clean Mo(110) surface, surface Mo atom (bonded to 10 Mo, and to Cl of the adsorbate; 0.1 Å above the adsorbate-free surface's top heavy atom; one of 5 alike) beside the adsorbed product of the step TaCl5 → TaCl4* + Cl*, coverage 0.89 per nm²
functional: RPBE ΔSCF on r2SCAN+rVV10 geometries
remark: its lab check passed, but had no case like this; the product may have lower forms
molybdenum 3d5/2 electron binding energy below the Fermi level after calibration against a single experimental peak: 227.71 eV
Mo 3d5/2 chemical shift referenced to the substrate's own Mo 3d5/2 line: -0.19 eV